Calculated properties

Formula & Symmetry & System & Functional & Remark & Result \\
\hline
Ti$_5$Si$_4$(001) [P4$_1$2$_1$2]/SrSn(111) [Cmcm] stack, lattice match 2 & - & - & r²SCAN+rVV10 & - & work of separation 1.56 J m-2; minimum interfacial distance 2.62 Å; contact potential difference Φ(Ti$_5$Si$_4$) − Φ(SrSn) 0.0726 eV \\
magnesium orthotellurate (Mg$_3$TeO$_6$) & R$\bar{3}$, no. 148 & partner: Ag(111), face: (1 1 0) & r²SCAN+rVV10 & - & W$_{ad}$ on Ag(111) (r²SCAN+rVV10) 0.79 J m-2; r2SCAN+rVV10 wetting ratio with Ag(111) 0.34; γ$_{int}$ with Ag(111) (r²SCAN+rVV10) 1.88 J m-2 \\
LaOI on HgI2 & - & - & r²SCAN+rVV10 with HSE06 band edges & this method failed a lab check: barrier for holes & band offset VBM(HgI$_2$) − VBM(LaOI) 0.514 eV \\
Pm-3m NdCd(111) on P63/mmc Ru(0001) & - & - & r²SCAN+rVV10 & - & work of separation 3.10 J m-2; minimum interfacial distance 2.48 Å; contact potential difference Φ(NdCd) − Φ(Ru) -2.61 eV \\
Zr(0001) [P6$_3$/mmc]/BP(111)B [F$\bar{4}$3m] interface & - & - & r²SCAN+rVV10 with HSE06 band edges & this method failed a lab check: a barrier's change between two metals on one substrate & n-type Schottky barrier height 0.559 eV; p-type Schottky barrier height 1.39 eV \\
Fm-3m Pt(111) on P-3m1 SrZn2As2(0001) & - & - & r²SCAN+rVV10 & this method failed a lab check: work of separation & work of separation 2.22 J m-2 \\
P63/mmc Hf(10-11) on Cmc21 Ag2GeS3(010) & - & - & r²SCAN+rVV10 & - & minimum interfacial distance 2.43 Å; interface dipole potential step ΔV -1.06 eV \\
Y$_3$NbO$_7$ & C222$_1$, no. 20 & - & r²SCAN & - & net magnetic moment μ 0.00 μB per atom \\
In$_4$Se$_3$(010) [Pnnm]/PbF$_2$(110) [Fm$\bar{3}$m] stack & - & - & r²SCAN+rVV10 & - & work of separation 0.210 J m-2; minimum interfacial distance 2.43 Å; interface dipole potential step ΔV 1.26 eV \\
R-3c Al2O3(01-12) on Fm-3m BaTe(100) & - & - & r²SCAN+rVV10 with HSE06 band edges & - & band offset VBM(Al$_2$O$_3$) − VBM(BaTe) -3.22 eV; band offset CBM(Al$_2$O$_3$) − CBM(BaTe) 2.93 eV \\
P21/c Ca3WO6(010) on R3c BiAlO3(11-20) & - & - & r²SCAN+rVV10 & - & minimum interfacial distance 1.86 Å \\
Pt(100) [Fm$\bar{3}$m]/6H SiC(10$\bar{1}$0) interface & - & - & r²SCAN+rVV10 with HSE06 band edges & this method failed a lab check: a barrier's change between two metals on one substrate & n-type Schottky barrier height 1.88 eV; p-type Schottky barrier height 1.03 eV \\
CrB(111) [Cmcm]/Ca$_2$SnO$_4$(101) [Pbam] stack & - & - & r²SCAN+rVV10 & this method failed a lab check: work of separation & work of separation 1.42 J m-2 \\
Im-3m Na(110) on I41/amd GdVO4(100) & - & - & r²SCAN+rVV10 & - & minimum interfacial distance 2.31 Å; interface dipole potential step ΔV -1.54 eV \\
Ge$_2$As$_2$Te$_5$(0001) [P$\bar{3}$m1]/InSe(0001) [P6$_3$/mmc] stack & - & - & r²SCAN+rVV10 & - & work of separation 0.295 J m-2; minimum interfacial distance 3.91 Å; interface dipole potential step ΔV -0.148 eV \\
Pb(001) on WC-ended W2C(110) (ζ-Fe2N structure) & - & - & r²SCAN+rVV10 & - & work of separation 1.93 J m-2; wetting angle 0 deg; film–substrate separation 1.78 Å \\